DFT results

- Sc2PtGa3 (Pmm2): r²SCAN field gradient Vzz (Pt) 36.5 ×10²¹ V/m², field gradient's asymmetry (Pt) 0.20
- Ca5SbSi2 (I4/mcm): r²SCAN volume 27.8 Å³ per atom
- Ti6IrAl (Amm2), 193Ir Mössbauer spectrum: r²SCAN quadrupole splitting (Ir) -1.35 mm/s, field gradient Vzz (Ir) -8.73 ×10²¹ V/m², field gradient's asymmetry (Ir) 0.10
- Cl9Hg2Rb3Sr (P-3m1): r2SCAN+rVV10 quadrupole coupling size (Hg) 6.56 MHz, highest NQR line (Hg) 3.28 MHz
- amorphous ZrO2, Fe on Zr's site, mean over sites: HSE (remark: this method failed its lab check; a learned potential made the glass; only 3 of 6 sites gave a value) effective correlation energy U (charge -2) 1.78 eV
- FeNi9V2 (P4/mmm): r2SCAN+SOC magnetic anisotropy constant 0.29 MJ/m³, magnetic anisotropy energy 0.058 meV per magnetic atom, magnetic anisotropy field 1.3 T, magnetic hardness parameter 1.08, bound on the energy product 61 kJ/m³
- Sb(0001)/LiCl(001) (rock salt type): r2SCAN+rVV10 spacing 3.31 Å
- GeBi2Te4 on MoSeTe: r2SCAN+rVV10 with HSE06 band edges (remark: this method failed a lab check: barrier for holes) hole barrier from the lower sheet into the upper 0.243 eV